Computed values

HSE predicts that C_B in Al7BN8 (Cm) (ordered alloy) has a nearest-neighbor C-N distance (charge state -2) of 1.52 angstrom and an off-center distance of the C dopant, charge state -2 of 0.93 angstrom.